Computed values

orthorhombic tungsten dioxide (Pmn21, #31) by HSE06 => calculated min. direct gap 1.51 eV, density ρ 10.88 g/cc, decomposition energy (negative if stable) 78 meV atom⁻¹ [experiment: WO2 (monoclinic, P21/c): density 10.82 g/cm³ (X-ray density)]
rhombohedral AgScTe2 (silver scandium telluride) (R-3m, #166) by r²SCAN => calculated min. direct gap 1.15 eV
monoclinic SrGe7N10 (Pc, #7) by HSE06 => calculated min. direct gap 3.85 eV, calculated band gap including spin-orbit coupling 3.71 eV, density ρ 4.87 g/cc, decomposition energy (negative if stable) 33 meV atom⁻¹
hexagonal titanium dichloride (P63/mmc, #194), spin-restricted by HSE06+D3 => calculated min. direct gap 1.68 eV, density ρ 3.66 g/cc [experiment: TiCl2 (C6, P-3m1): density 3.13 g/cm³]
rhombohedral CuSn2SbTe3Se (R3m, #160) by HSE06 => calculated min. direct gap 0.33 eV
rhombohedral SrSnN2 (strontium tin nitride) (R-3m, #166) by HSE06 => calculated min. direct gap 2.16 eV
BaSiO2(CN2) (Cm) by PBE0 => calculated min. direct gap 6.21 eV, calculated band gap including spin-orbit coupling 6.15 eV, density ρ 3.09 g/cc, decomposition energy (negative if stable) 64 meV atom⁻¹
monoclinic LaCuTeSe (P21/c, #14) by HSE06 => calculated min. direct gap 1.02 eV
Pb3W2O9 (C2) by r²SCANh => calculated min. direct gap 4.17 eV, calculated band gap including spin-orbit coupling 3.69 eV, density ρ 9.29 g/cc, decomposition energy (negative if stable) 36 meV atom⁻¹
cubic SrCdO2 (strontium cadmium oxide) (Fd-3m, #227) by r²SCAN => calculated min. direct gap 2.79 eV
Se2S (P21/c) by HSE06 => calculated min. direct gap 2.65 eV
orthorhombic NaCaBr5 (sodium calcium bromide) (Pnma, #62) by HSEsol => calculated min. direct gap 2.93 eV, calculated band gap including spin-orbit coupling 2.85 eV, density ρ 3.24 g/cc, decomposition energy (negative if stable) 35 meV atom⁻¹